First-principles data

[r2SCAN with HSE06 band edges] rhombohedral WLa6O12 (space group R-3, no. 148), W_i center, under the most favorable growth conditions for the defect (remark: further charges may be stable): energy of formation for net charge 0 with the electron chemical potential at the VBM = 4.73 eV
[r2SCAN with HSE06 band edges] monoclinic NbDySr2O6 (space group P21/c, no. 14), Dy_Nb center, under the most favorable growth conditions for the defect (remark: further charges may be stable): energy of formation for net charge -1 with the electron chemical potential at the VBM = 4.51 eV, energy of formation for net charge -2 with the electron chemical potential at the VBM = 5.81 eV
[r2SCAN+rVV10 with HSE06 band edges] monoclinic AlSr2GeP (space group P21/m, no. 11), Gd_Sr center, 2e site at (0.23, 0.25, 0.96), most favorable growth conditions for the defect (remark: further charges may be stable): energy of formation for net charge +1 with the electron chemical potential at the VBM = 0.22 eV, energy of formation for net charge 0 with the electron chemical potential at the VBM = 0.89 eV
[r2SCAN with HSE06 band edges] monoclinic SbO2F (space group Cc, no. 9), O_i center, in equilibrium with the competing phases the host would decompose into: energy of formation for net charge +2 with the electron chemical potential at the VBM = -0.75 eV, energy of formation for net charge +1 with the electron chemical potential at the VBM = 1.23 eV, energy of formation for net charge -2 with the electron chemical potential at the VBM = 8.04 eV
[r2SCAN+rVV10 with HSE06 band edges] monoclinic SnZrF6 (space group P2/c, no. 13), Sn_i center, under the most favorable growth conditions for the defect: energy of formation for net charge +1 with the electron chemical potential at the VBM = 0.12 eV
[r2SCAN with HSE06 band edges] trigonal AlGaAg2O4 (space group P-3m1, no. 164), Al_Ga center, in equilibrium with the competing phases the host would decompose into: energy of formation for net charge 0 with the electron chemical potential at the VBM = -0.04 eV
[r2SCAN with HSE06 band edges] rhombohedral LaGaO3 (space group R-3c), N on O's site, in the growth that favours it most: energy of formation for net charge +2 with the electron chemical potential at the VBM = 0.04 eV
[r2SCAN with HSE06 band edges] tetragonal VLaO4 (space group I41/amd, no. 141), Cr_V center, under the most favorable growth conditions for the defect: energy of formation for net charge +1 with the electron chemical potential at the VBM = -2.89 eV, energy of formation for net charge 0 with the electron chemical potential at the VBM = 0.03 eV, energy of formation for net charge -1 with the electron chemical potential at the VBM = 3.44 eV